Computed values

compound, system, functional, remark, result
low-density a-InGaZnO4 model with ρ = 5.24 g·cm⁻³, "O atom (of a hydroxyl; neighbours Ga at 1.88 Å (which has 4 O), Zn at 1.93 Å (4 O); H at 1.005 Å; 1.0 Å from the defect) at interstitial H (charge +1; as a hydroxyl; nearest metals Ga at 2.5 Å, Zn at 2.5 Å, Zn at 2.9 Å, In at 3.1 Å and In at 3.4 Å)", HSE06 ΔSCF on r2SCAN geometries, "a learned potential made the glass; without the cell's charged background, about 0.2 eV higher per unit of positive charge", "E_B(O 1s) − ⟨E_B(O 1s, defect-free film)⟩ 1.32 eV"
"SiO2(101) (α-cristobalite, single SiOH: 4.9 nm⁻²)", "O atom (in CH3Cl3MoO; bonded to C and Mo) of the adsorbed product of the step O-MoCl4* + MeOH → O-MoCl3(OMe)* + HCl (earlier: MoCl5 binds at O-H and loses Cl as HCl), surface coverage 0.61 nm⁻²", r2SCAN ΔSCF on r2SCAN+rVV10 geometries, not checked against measurements; the product may have lower forms, O 1s core-electron binding energy shift (ΔCEBE) relative to O bonded to H and C in an isolated methanol molecule -0.97 eV; initial-state part of the O 1s shift (relative to O bonded to H and C in gaseous MeOH) 2.25 eV; final-state (screening) part of the O 1s shift (relative to O bonded to H and C in gaseous MeOH) -3.22 eV